DFT results

1. FeCo3Ni4 in Immm, +1.6% biaxial strain in the (100) plane: EAM (force field) mean atomic volume 11 A^3/atom
2. Hf2ZrSeTe5 in P3m1: LDA (remark: doubtful: it includes the strain energy of another functional's geometry) heat of formation -0.9 eV atom⁻¹
3. Sr4GeTeSe4 in I4/m: PET-OMat-S (machine-learned potential) (remark: without LO-TO splitting) maximum zone-center phonon frequency (no LO-TO splitting) 151 cm^-1
4. MnRe2O8 in P-3m1, +1% biaxial strain in the (0001) plane: r2SCAN+rVV10 (remark: not the ground state) largest local magnetic moment (spin contribution) 4.296 Bohr magnetons, total energy per atom referenced to zero strain 0.505 meV atom⁻¹, average in-plane normal stress (+ tensile, − compressive) 0.528 GPa
5. Mo3Ru3AgAl in Pmm2, +4.5% shear strain between [010] and [001]: MACE-MPA-0 (machine-learned potential) total energy per atom referenced to zero strain 3.773 meV atom⁻¹, shear stress 1.836 GPa
6. AmOBr, two-dimensional crystal, +1.5% biaxial strain in its plane: HSE06 magnetic moment 2.0 μB per atom
7. Rb2K2Ag2AsP in P1, P1 order with 50% unlike pairs: r²SCAN mean atomic volume 31 A^3/atom
8. Sc4Rh3Cu in P4/mmm: MACE-MPA-0 (machine-learned potential) heat of formation -0.8 eV atom⁻¹